Calculated properties

PW91 run on ordered K0.5Na0.5I (R-3m), (11-20) facet, 9.4 Å film finished: electron affinity = 1.55 eV
PBEsol run on HfS2, neutral Hf vacancy in a sheet, 36-atom cell, Hf-rich finished: energy of formation = 6.63 eV